DFT results

Sc₆BeTe₂ [P-62m, hexagonal] by r2SCAN+rVV10 => ρ 4.57 g/cm^3, E_hull (compound itself excluded from the hull) 7 meV per atom, E_coh per atom 4.45 eV/atom, total DOS at the Fermi energy 0.85 per eV per atom
Pt₂SeS [P-4m2, tetragonal] by r2SCANh => calculated bandgap energy 1.24 eV
CuFeO₃(01-15) surface [R-3, rhombohedral] by r2SCAN meta-GGA => γ_surf 1.09 J/m²
CaCu₄Al₈ [I4/mmm, tetragonal] by r2SCAN meta-GGA => bulk elastic modulus 105 GPa
1T-HfTe₂ by Meep, on r2SCAN => wire-grid polarisation extinction ratio for 365 nm light 10.6 dB, transmission of the wire grid at 365 nm 77 %
BaZnAsF [P4/nmm, tetragonal], temperature: 300, grain: 23 by r2SCAN meta-GGA => largest eigenvalue of κ_lat (r2SCAN, phonon BTE, T = 300 K) 4.61 W/m-K, direction-averaged phonon thermal conductivity of the isotopically pure crystal at 300 K from the Boltzmann transport equation with r2SCAN 4.15 W/m-K, four-phonon scattering fraction for heat-carrying modes at 300 K from the Boltzmann transport equation with r2SCAN 7.2 %, phonon mean free path at 50% cumulative lattice thermal conductivity at 300 K (BTE, r2SCAN) 23.5 nm, κ_L along a at 300 K (BTE, r2SCAN) 4.61 W/m-K, b-axis lattice thermal conductivity at 300 K from the Boltzmann transport equation with r2SCAN 4.61 W/m-K
WAl [P4/nmm, tetragonal] by r2SCAN meta-GGA => ΔH_f -0.12 eV/atom
PdAu₂Pb₂ [C2/c, monoclinic] by r2SCAN meta-GGA => ΔH_f -0.13 eV/atom